{"formula": "BaAmO3", "sg": "C2/c, monoclinic", "xc": "r²SCAN", "E_hull [meV/atom]": 0.0, "cohesive energy (E_coh) [eV/atom]": 5.65, "mass density [g/cc]": 8.51, "E_form (SOC) [eV/atom]": -3.163, "measured": "BaAmO3 (Pm-3m): formation enthalpy = -1544.6 kJ/mol (298.15 K)"}